Compound; System; Theory; Result
second intermediate in the aqueous oxidation of the Si-P bond of SiH2(OH)-PH2 (a cluster model of phosphorus-doped silicon) by H2O2; "3 further explicit waters, etchant at 1 mol/L, multistep oxidation; at this point: adduct"; B3LYP-D4/C-PCM; Si-P distance (bond to the leaving group) 2.285 Å
third intermediate in the aqueous oxidation of the Si-P bond of SiH2(OH)-PH2 (a cluster model of phosphorus-doped silicon) by peracetic acid; "3 further explicit waters, etchant at 1 mol/L, multistep oxidation; at this point: with the bond whole after the oxidant has split"; B3LYP-D4/C-PCM; Si-P distance (bond to the leaving group) 2.301 Å
first intermediate in the aqueous cleavage of the Si-P bond of SiH2(OH)-PH2 (a cluster model of phosphorus-doped silicon) by F⁻; "3 further explicit waters, etchant at 1 mol/L, associative path; at this point: adduct"; B3LYP-D4/C-PCM; "Si-P distance (bond to the leaving group) 2.295 Å; Si-F distance (new bond) 1.844 Å; angle between the new bond and the bond to the leaving group 87 degrees"
second transition state in the aqueous oxidation of the Si-P bond of SiH2(OH)-PH2 (a cluster model of phosphorus-doped silicon) by peracetic acid; "3 further explicit waters, etchant at 1 mol/L, multistep oxidation; at this point: Si-O forms"; B3LYP-D4/C-PCM; "Si-P distance (bond to the leaving group) 2.296 Å; magnitude of the imaginary frequency 49 cm-1; Si-O distance (forming bond) 2.828 Å; angle between the forming bond and the bond to the leaving group 76 degrees"
first intermediate in the aqueous oxidation of the Si-P bond of SiH2(OH)-PH2 (a cluster model of phosphorus-doped silicon) by peracetic acid; "3 further explicit waters, etchant at 1 mol/L, multistep oxidation; at this point: with the bond whole after the oxidant has split"; B3LYP-D4/C-PCM; Si-P distance (bond to the leaving group) 2.295 Å
fifth transition state in the aqueous oxidation of the Si-P bond of SiH2(OH)-PH2 (a cluster model of phosphorus-doped silicon) by peracetic acid; "3 further explicit waters, etchant at 1 mol/L, multistep oxidation; at this point: Si-P breaks and 2 H transfers"; B3LYP-D4/C-PCM; "Si-P distance (bond to the leaving group) 2.444 Å; magnitude of the imaginary frequency 594 cm-1"
second transition state in the aqueous oxidation of the Si-P bond of SiH2(OH)-PH2 (a cluster model of phosphorus-doped silicon) by H2O2; "3 further explicit waters, etchant at 1 mol/L, multistep oxidation; at this point: H transfer"; B3LYP-D4/C-PCM; "Si-P distance (bond to the leaving group) 2.295 Å; magnitude of the imaginary frequency 514 cm-1"